Calculated properties

Y6Ir5 (Immm, #71) / r2SCAN / formation energy: -0.85 eV per atom
ScHf2Co4Ge4 (Immm, #71) / r2SCAN / formation energy: -0.56 eV per atom
Tl4PbU3O12 (Im-3m) / r2SCAN / formation energy: -2.39 eV per atom
Ce(SH)2Br (P2_1/m, #11) / r2SCAN / formation energy: -1.27 eV per atom
AgTa2F11 (Ibam) / r2SCAN / formation energy: -3.15 eV per atom
Ba3Pd2Sn2 (Pbcm) / r2SCAN / formation energy: -0.77 eV per atom
BaLaCoTaO6 (Cm, #8) / r2SCAN+U / formation energy: -3.08 eV per atom
AgMgPdF6 (C2/c, #15) / r2SCAN / formation energy: -2.17 eV per atom
AuCr2HS4 (P-6m2) / r2SCAN / formation energy: -0.72 eV per atom
BaZn2Ti2O7 (Imm2) / r2SCAN / formation energy: -2.75 eV per atom
Mn4Rh5Zn (P4/mmm, #123) / r2SCAN / formation energy: -0.43 eV per atom
monoclinic Dy2O3 (C2/m) / r2SCAN / formation energy: -3.88 eV per atom; vs expt.: Dy2O3 (C-type, Ia-3): formation enthalpy -1863 kJ/mol (298.15 K)
Rb2Sr2UO6 (C2/m, #12) / r2SCAN / formation energy: -2.88 eV per atom
SrNb2S4 (Pbcm, #57) / r2SCAN / formation energy: -1.69 eV per atom
YZnSi (P6_3/mmc, #194) / r2SCAN / formation energy: -0.73 eV per atom
Li2CuRhF8 (Cmmm) / r2SCAN / formation energy: -2.25 eV per atom
Zr2AuSb3 (P-4m2, #115) / r2SCAN / formation energy: -0.62 eV per atom
Sc5ZrPd4 (P4/mmm, #123) / r2SCAN / formation energy: -0.72 eV per atom
Sb4O4(SO4)(OH)2 (Pca21) / r2SCAN / formation energy: -1.37 eV per atom
SrCaPdAu (Amm2, #38) / r2SCAN / formation energy: -0.75 eV per atom
Rb8Pt3O8 (C2/m, #12) / r2SCAN+rVV10 / formation energy: -1.14 eV per atom
Sc2SiSb (Cmcm, #63) / r2SCAN / formation energy: -0.90 eV per atom
YPd4Au5 (C2/m) / r2SCAN / formation energy: -0.39 eV per atom
TlAuUS3 (Cmcm, #63) / r2SCAN+rVV10 / formation energy: -1.04 eV per atom